| Crystal | System | Functional | Remark | Result |
|---|---|---|---|---|
| aqueous cleavage of the Si-O bond of Si(OH)2-O in the ring Si(OH)2O(SiH2O)4 (a cluster model of SiO2) by two HF | 1 M pre-complexed etchant, +3 explicit H2O, associative route | ωB97M-V/SMD//B3LYP-D4 | this method missed its lab check; in ωB97M-V/SMD it lies below a neighboring minimum, so is no barrier from that side; a structure keeps a stray imaginary mode | free energy at 25 °C of the third activated complex (cleavage of the Si-O bond) with the separated reactants taken as zero 35.6 kJ/mol |
| gaseous SeH(hmds) | name: (bis(trimethylsilyl)amido)hydridoselenium | PBE0-D3(BJ)//ωB97X-D3(BJ) | not checked against measurements | VIE 8.37 eV; ionization energy (adiabatic) 7.18 eV; adiabatic electron affinity (EA_a) 0.85 eV; vertical detachment energy (VDE) of the anion 2.66 eV |